When the reaction O-H* + Si2Cl6 → O-SiCl3* + SiHCl3 on methylated amorphous SiO2 as a model for SiOCH, with 2.8 Si–CH3 nm⁻² and 1.4 OH nm⁻² (1.45 nm² surface unit cell) is calculated with ωB97M-V//r2SCAN+rVV10 (remark: r2SCAN+rVV10 missed its lab check on barriers; one patch of a glass that a learned potential made; the slab may have a lower form), the activation energy from the adsorbed state is 1.59 eV and the apparent activation energy relative to the separated reactants is 1.00 eV.

We ran HSE06-D3(BJ)//r2SCAN+rVV10 with a ωB97M-V cluster correction on the etch step (*Si)2Si(OH)2 + H2O(g) + H2O(g) → (*Si)Si(OH)3 + *SiH + H2O(g) (H2O breaking the Si-Si back bond, with a second H2O as the proton's relay; once the site has reacted with 1 H2O) on silicon (100)-(2×1) with a single hydrogen on each dimer atom (surface unit cell of 1.18 nm²) (remark: r2SCAN+rVV10 missed its lab check on barriers) and found that its activation barrier relative to the adsorbed state is 1.45 eV, its ETS relative to the separated reactants is 0.47 eV and its activation energy of the reverse reaction, measured from the adsorbed products is 1.68 eV.

When the reaction H* + H* → H2(g) (recombinative desorption) at two neighbouring rebonded atoms at a step's foot (Si-H and Ge-H) on stepped H-covered Si(001)-(2×1) with SB steps of the rebonded type (surface cell area 4.73 nm²) is calculated with RPBE//r2SCAN+rVV10 (remark: r2SCAN+rVV10 missed its lab check on barriers), the activation barrier is 1.74 eV, the reverse reaction barrier relative to the adsorbed product state is 0.00 eV and the maximum uphill energy along the full pathway through desorption, from any state to any later one is 1.74 eV.